Computed values

Within r2SCAN+U+rVV10, titanous fluoride (TiF3) in C2/c, monoclinic is found to have a magnetisation of 0.23 T and a lead of parallel spins over the best other order of 3 meV per magnetic atom. Within DFT-r2SCAN, Sr2Cu2CoO2S2 in I4/mmm, tetragonal is found to have a magnetisation of 0.00 T.